## ordered CdTe₀.₂S₀.₈ (I-4m2)
r2SCAN+rVV10 results
largest principal value of the r2SCAN BTE lattice thermal conductivity tensor at 300 K: 3.99 W/m·K

## Cu2MgSnTe4 (I-42m)
r²SCAN results
largest principal value of the r2SCAN BTE lattice thermal conductivity tensor at 300 K: 6.43 W/m·K

## NaGeIO₆ (P312)
r²SCAN results
largest principal value of the r2SCAN BTE lattice thermal conductivity tensor at 300 K: 15.82 W/m·K

## NiVO₄ (C2/c), temperature: 300
r²SCAN results
remark: without scattering by spins
largest principal value of the r2SCAN BTE lattice thermal conductivity tensor at 300 K: 15.18 W/m·K
κ_L (avg., isotopically pure, 300 K, r2SCAN-BTE): 11.82 W/m·K
lattice contribution to the thermal conductivity along a at 300 K (Boltzmann transport, r2SCAN functional): 14.12 W/m·K
r2SCAN lattice thermal conductivity κ_L in the b direction at 300 K from the phonon Boltzmann equation: 11.38 W/m·K
lattice thermal conductivity κ_L in the c direction at 300 K from the phonon BTE with the r2SCAN functional: 9.44 W/m·K

## CsErCdTe3 (Cmcm), temperature: 300
r²SCAN results
largest principal value of the r2SCAN BTE lattice thermal conductivity tensor at 300 K: 1.31 W/m·K
κ_L (avg., isotopically pure, 300 K, r2SCAN-BTE): 0.82 W/m·K
fractional four-phonon contribution to the inverse lifetime of heat-carrying phonons at 300 K from Boltzmann transport theory at the r2SCAN level: 16.7 %
mean free path above which phonons carry half of the heat at 300 K (Boltzmann transport, r²SCAN): 11.9 nm
lattice contribution to the thermal conductivity along a at 300 K (Boltzmann transport, r2SCAN functional): 1.31 W/m·K
r2SCAN lattice thermal conductivity κ_L in the b direction at 300 K from the phonon Boltzmann equation: 0.32 W/m·K

## BeB₂C₂ (Pmmn)
r²SCAN results
largest principal value of the r2SCAN BTE lattice thermal conductivity tensor at 300 K: 164.20 W/m·K

## hexagonal dilithium peroxide
r²SCAN results
largest principal value of the r2SCAN BTE lattice thermal conductivity tensor at 300 K: 7.33 W/m·K

## Cu₂BeGeTe₄ (I-4)
r2SCAN+rVV10 results
largest principal value of the r2SCAN BTE lattice thermal conductivity tensor at 300 K: 12.92 W/m·K

## ordered Ga₀.₂₅Al₀.₇₅P (P-43m)
r²SCAN results
largest principal value of the r2SCAN BTE lattice thermal conductivity tensor at 300 K: 48.99 W/m·K

## La₂PdSe₃ (Pnma)
r2SCAN+rVV10 results
largest principal value of the r2SCAN BTE lattice thermal conductivity tensor at 300 K: 1.02 W/m·K

## RbInTe₂ (I4/mcm)
r²SCAN results
largest principal value of the r2SCAN BTE lattice thermal conductivity tensor at 300 K: 2.09 W/m·K

## Mg3Te2Se (Cc)
r2SCAN+rVV10 results
largest principal value of the r2SCAN BTE lattice thermal conductivity tensor at 300 K: 9.07 W/m·K

## Zn₂Sn₃O₈ (C2/m)
r²SCAN results
largest principal value of the r2SCAN BTE lattice thermal conductivity tensor at 300 K: 24.01 W/m·K

## CeHf₇O₁₆ (P1)
r²SCAN results
largest principal value of the r2SCAN BTE lattice thermal conductivity tensor at 300 K: 6.44 W/m·K

## Cd₂SnGeP₄ (I-4)
r2SCAN+rVV10 results
largest principal value of the r2SCAN BTE lattice thermal conductivity tensor at 300 K: 13.91 W/m·K
isotope effect P = κ_pure/κ_nat − 1 on the lattice thermal conductivity at 300 K in vdW-corrected r2SCAN: 4.52 %

## CdInPS (R3m)
r²SCAN results
largest principal value of the r2SCAN BTE lattice thermal conductivity tensor at 300 K: 18.90 W/m·K

## HfZr3O8 (I-42m)
r²SCAN results
largest principal value of the r2SCAN BTE lattice thermal conductivity tensor at 300 K: 3.79 W/m·K

## ilmenite NaBiO3 (R-3)
r²SCAN results
largest principal value of the r2SCAN BTE lattice thermal conductivity tensor at 300 K: 6.50 W/m·K

## Mg₂HgZnS₄ (I-42m)
r²SCAN results
largest principal value of the r2SCAN BTE lattice thermal conductivity tensor at 300 K: 4.29 W/m·K

## Ba₂La₂MgZr₃O₁₂ (P1)
r²SCAN results
largest principal value of the r2SCAN BTE lattice thermal conductivity tensor at 300 K: 2.32 W/m·K

## Sr₃SiO (Pnma)
r²SCAN results
largest principal value of the r2SCAN BTE lattice thermal conductivity tensor at 300 K: 2.74 W/m·K

## Cd₃SeS₂ (Cmc2₁), temperature: 300
r2SCAN+rVV10 results
largest principal value of the r2SCAN BTE lattice thermal conductivity tensor at 300 K: 6.19 W/m·K
κ_L (avg., isotopically pure, 300 K, r2SCAN-BTE): 5.71 W/m·K
fractional four-phonon contribution to the inverse lifetime of heat-carrying phonons at 300 K from Boltzmann transport theory at the r2SCAN level: 35.5 %
mean free path above which phonons carry half of the heat at 300 K (Boltzmann transport, r²SCAN): 152.2 nm
lattice contribution to the thermal conductivity along a at 300 K (Boltzmann transport, r2SCAN functional): 5.45 W/m·K
r2SCAN lattice thermal conductivity κ_L in the b direction at 300 K from the phonon Boltzmann equation: 5.23 W/m·K

## YAlTeO₆ (P312), temperature: 300
r²SCAN results
largest principal value of the r2SCAN BTE lattice thermal conductivity tensor at 300 K: 14.05 W/m·K
κ_L (avg., isotopically pure, 300 K, r2SCAN-BTE): 13.14 W/m·K
fractional four-phonon contribution to the inverse lifetime of heat-carrying phonons at 300 K from Boltzmann transport theory at the r2SCAN level: 2.6 %
mean free path above which phonons carry half of the heat at 300 K (Boltzmann transport, r²SCAN): 49.1 nm
lattice contribution to the thermal conductivity along a at 300 K (Boltzmann transport, r2SCAN functional): 14.05 W/m·K
r2SCAN lattice thermal conductivity κ_L in the b direction at 300 K from the phonon Boltzmann equation: 14.05 W/m·K

## Lu₂UO₆ (P321), temperature: 300
r²SCAN results
largest principal value of the r2SCAN BTE lattice thermal conductivity tensor at 300 K: 4.32 W/m·K
κ_L (avg., isotopically pure, 300 K, r2SCAN-BTE): 4.02 W/m·K
fractional four-phonon contribution to the inverse lifetime of heat-carrying phonons at 300 K from Boltzmann transport theory at the r2SCAN level: 2.9 %
mean free path above which phonons carry half of the heat at 300 K (Boltzmann transport, r²SCAN): 51.4 nm
lattice contribution to the thermal conductivity along a at 300 K (Boltzmann transport, r2SCAN functional): 3.85 W/m·K
r2SCAN lattice thermal conductivity κ_L in the b direction at 300 K from the phonon Boltzmann equation: 3.85 W/m·K